interstitial oxygen in amorphous indium gallium zinc oxide (In:Ga:Zn = 3:1:1), site of a peroxide dumbbell at defect charge 0, one O lying 1.89 Å from Ga and 2.23 Å from In, its partner 2.03 Å from Zn and 2.24 Å from In by DD-PBE0 (remark: a learned potential made the glass; not checked against measurements, and a related check on crystals missed; a single hole may be bound too weakly; one site in one model) -> E_CBM - E(-/0) 0.14 eV, E_CBM - E(2-/-) 1.44 eV, E(-/0) - E_VBM 2.94 eV, E(2-/-) - E_VBM 1.64 eV
N on O's site in amorphous In-Zn oxide (In:Zn = 1:1), at an O site originally bonded to Zn at 1.97 Å, Zn at 1.98 Å, Zn at 2.02 Å, In at 2.21 Å by r2SCAN (remark: a learned potential made the glass; not checked against measurements, and a related check on crystals missed; a single hole may be bound too weakly; one site in one model) -> E_CBM - E(0/+) 0.60 eV, E_CBM - E(-/0) 0.28 eV, E(0/+) - E_VBM 0.23 eV, E(-/0) - E_VBM 0.56 eV
O vacancy in amorphous In–Ga–O with a cation ratio In:Ga of 1:5, simulation cell of 180 atoms, sample ID 7 by HISS (remark: a learned potential made the glass; not checked against measurements) -> energy separation E_C − E_T for the +2/0 transition between the lowest-energy sites of the two charge states 0.30 eV
freestanding monolayer h-BN with Si substituted at the B site by dielectric-dependent range-separated hybrid r2SCAN (remark: the conduction band edge is a weakly bound state; such values missed their lab check) -> E_CBM - E(0/+) 4.90 eV, E_CBM - E(-/0) 1.96 eV
an O vacancy in amorphous In-Ga oxide (In:Ga = 1:2), 180-atom sample no. 5 by HSE06 (remark: a learned potential made the glass; not checked against measurements; the RPA puts such levels lower in energy) -> energy separation E_C − E_T for the +2/0 transition between the lowest-energy sites of the two charge states -0.17 eV
one F atom replacing one O atom in amorphous In-Ga-Zn oxide (In:Ga:Zn atomic ratio 1:4:1), at an O site with original Ga–O bond lengths of 1.90, 1.90 and 1.92 Å by HSE06 (relaxed in HSE06) (remark: a learned potential made the glass; not checked against measurements; one site in one model; may include the glass's own relaxation; includes a lasting rearrangement of the glass) -> E_CBM - E(-/+) -0.14 eV
N on O's site in amorphous Ga-Zn oxide (Ga:Zn = 1:5), at an O site originally bonded to Ga at 1.81 Å, Zn at 1.86 Å, Zn at 1.92 Å by HISS (remark: a learned potential made the glass; not checked against measurements, and a related check on crystals missed; one site in one model; includes a lasting rearrangement of the glass) -> E_CBM - E(-/+) 0.87 eV, E(-/+) - E_VBM 2.54 eV
interstitial O in amorphous InGaZnO4 of low density (5.53 g/cm³), at a site where it rests at charge 0 as a peroxide ion, with O bonded to Zn at 1.98 Å, In at 2.17 Å, and O bonded to Ga at 1.99 Å, Zn at 2.05 Å, In at 2.57 Å by r2SCAN (remark: a learned potential made the glass; not checked against measurements, and a related check on crystals missed; the RPA puts such levels lower in energy; one site in one model) -> E_CBM - E(2-/0) 0.72 eV
interstitial H in amorphous Ga-Zn oxide (Ga:Zn = 2:1), 168-atom sample no. 1 by r2SCAN (remark: a learned potential made the glass; not checked against measurements; the RPA puts such levels lower in energy) -> E_CBM − ε(+1/-1) for the lowest-energy site at each q (hydride only at q = -1) -0.31 eV, energy separation E_C − E_T for the +1/-1 transition between the lowest-energy sites of the two charge states -0.31 eV
one N atom replacing one O atom in amorphous In-Ga-Zn oxide (In:Ga:Zn atomic ratio 3:2:1), O site, d(Ga–O) = 1.86, 1.95 Å and d(In–O) = 2.15 Å in the defect-free cell by HISS (remark: a learned potential made the glass; not checked against measurements, and a related check on crystals missed; one site in one model) -> E_CBM - E(-/+) 1.03 eV, E(-/+) - E_VBM 2.42 eV
interstitial O in amorphous In-Zn oxide (In:Zn = 1:3), at a site where it rests at charge 0 as a peroxide ion, with O bonded to Zn at 1.94 Å, Zn at 2.08 Å, Zn at 2.15 Å, and O bonded to Zn at 1.99 Å, Zn at 2.14 Å, Zn at 2.29 Å by HISS (remark: a learned potential made the glass; not checked against measurements, and a related check on crystals missed; one site in one model; includes a lasting rearrangement of the glass) -> E_CBM - E(2-/0) 0.91 eV, E(2-/0) - E_VBM 2.07 eV
interstitial O2 molecule in 2:1:3 amorphous In-Ga-Zn oxide (ratio In:Ga:Zn), cavity-adjacent position occupied in the 0 charge state by spin-triplet O2, with a 2.19 Å Zn–O bond and the second O uncoordinated by metal by HSE06 (remark: a learned potential made the glass; not checked against measurements, and a related check on crystals missed; one site in one model) -> E_CBM - E(2-/0) 0.71 eV, E_CBM - E(-/0) 0.93 eV, E_CBM - E(2-/-) 0.49 eV
one Cl atom replacing one O atom in amorphous In-Ga-Zn oxide (In:Ga:Zn atomic ratio 4:1:1), O site, original bond lengths 2.02 Å (Zn) and 2.16, 2.16, 2.39 Å (In) by HSE06 (remark: a learned potential made the glass; not checked against measurements; one site in one model) -> E_CBM - E(-/+) -0.96 eV
H_i in a-In-Ga-O (In:Ga = 2:1), average over sites by HISS (remark: a learned potential made the glass; not checked against measurements; some of its traps are shallow in r2SCAN, and may ionise in a larger cell) -> E_CBM - E(-/+) -0.62 eV, trap depth below E_C of the (+1/-1) level, after any downhill migration hop in each charge state -0.64 eV
N on O's site in amorphous In-Ga-Zn oxide (In:Ga:Zn = 1:2:1), mean over sites by HSE06 (relaxed in HSE06) (remark: a learned potential made the glass; not checked against measurements, and a related check on crystals missed) -> E_CBM - E(0/+) 1.03 eV, E_CBM - E(-/0) 0.99 eV, E(-/+) - E_VBM 1.78 eV, E(0/+) - E_VBM 1.74 eV, E(-/0) - E_VBM 1.79 eV
interstitial hydrogen in amorphous indium gallium zinc oxide (In:Ga:Zn = 3:1:2), simulation cell of 168 atoms, sample ID 6 by HSE06 (relaxed in HSE06) (remark: a learned potential made the glass; not checked against measurements; the RPA puts such levels lower in energy) -> E_CBM − ε(+1/-1) for the lowest-energy site at each q (hydride only at q = -1) -1.04 eV, energy separation E_C − E_T for the +1/-1 transition between the lowest-energy sites of the two charge states -1.00 eV